Calculated properties

compound & symmetry & functional & near-Fermi-level density of states (DOS, window half-width ≈ 0.2 eV) [states/eV per atom] \\
\hline
NbPF & Cmmm & r2SCAN & 0.404 \\